DFT results

Q: What does r2SCAN give for an In atom (bonded to 5 O; to 6 O without the defect; 2.63 Å from the defect) at an O vacancy holding one H (charge +1; as H on metal; the missing O was bonded to 3 In and 1 Ga; nearest metals In at 2.1 Å, In at 2.1 Å, Ga at 2.4 Å, In at 2.6 Å and In at 3.6 Å) in amorphous oxide of In and Ga in the atomic ratio 3:1 (remark: such values missed their lab check, which had only other elements; a learned potential made the glass; the sign means little, as η is near 1)?
A: The C_Q(¹¹⁵In) is 216 MHz and the quadrupole asymmetry parameter η is 0.99.

Q: What does r²SCAN with semicore states give for an In atom (bonded to 5 O at 2.03 to 2.30 Å) in amorphous oxide of In and Ga in the atomic ratio 2:1 (defect-free, quenched sample 3) (remark: such values missed their lab check, which had only other elements; a learned potential made the glass)?
A: The C_Q(¹¹⁵In) is -379 MHz.

Q: What does HSE06 on r²SCAN geometries give for an In atom (with a share of the trapped electrons; neighbours O at 2.21, 2.22, 2.34 and 2.64 Å; nearest metal Ga at 3.09 Å; 1.89 Å from the defect) at an O vacancy (charge 0; the missing O was bonded to 2 In and 1 Zn; nearest metals In at 1.9 Å, Zn at 2.3 Å, Zn at 2.6 Å, In at 2.7 Å and Zn at 3.2 Å) in In-Ga-Zn oxide (amorphous, 2:1:2 metal atomic ratio) (remark: such values missed their lab check, which had only other elements; a learned potential made the glass; it may ionize in a larger cell)?
A: The C_Q(¹¹⁵In) is -211 MHz and the quadrupole asymmetry parameter η is 0.31.

Q: What does LAK on r²SCAN geometries give for an In atom (bonded to 5 O at 2.09 to 2.22 Å) in In2O3 in the amorphous state (defect-free, quenched sample 6) (remark: such values missed their lab check, which had only other elements; a learned potential made the glass)?
A: The C_Q(¹¹⁵In) is -122 MHz.

Task: estimate the HSE06 on r²SCAN geometries result for an In atom (bonded to 6 O; 3.85 Å from the defect) at an O vacancy (charge +2; the missing O was bonded to 3 Ga; nearest metals Ga at 2.1 Å, Ga at 2.3 Å, Ga at 2.7 Å, Ga at 2.7 Å and Ga at 3.8 Å) in amorphous oxide of In and Ga in the atomic ratio 1:5 (remark: such values missed their lab check, which had only other elements; a learned potential made the glass).
Answer: C_Q(¹¹⁵In) -244 MHz

Q: What does LAK on r²SCAN geometries give for an In atom (bonded to 5 O; 3.43 Å from the defect) at an O vacancy (charge +2; the missing O was bonded to 3 In; nearest metals In at 2.4 Å, In at 2.5 Å, Zn at 2.8 Å, In at 3.2 Å and In at 3.4 Å) in amorphous oxide of In and Zn in the atomic ratio 2:1 (remark: such values missed their lab check, which had only other elements; a learned potential made the glass)?
A: The C_Q(¹¹⁵In) is 89 MHz.

Task: estimate the HSE06 on r²SCAN geometries result for an In atom (bonded to 5 O; 2.83 Å from the defect) at an O vacancy (charge +2; the missing O was bonded to 3 In and 1 Ga; nearest metals In at 2.4 Å, In at 2.5 Å, Ga at 2.6 Å, In at 2.8 Å and Zn at 3.4 Å) in amorphous In-Ga-Zn oxide (In:Ga:Zn = 5:1:6) (remark: such values missed their lab check, which had only other elements; a learned potential made the glass).
Answer: C_Q(¹¹⁵In) 270 MHz

Task: estimate the r²SCAN with semicore states result for an In atom (bonded to 6 O at 2.07 to 2.35 Å) in amorphous oxide of In and Ga in the atomic ratio 1:2 (defect-free, quenched sample 8) (remark: such values missed their lab check, which had only other elements; a learned potential made the glass; the sign means little, as η is near 1).
Answer: C_Q(¹¹⁵In) 254 MHz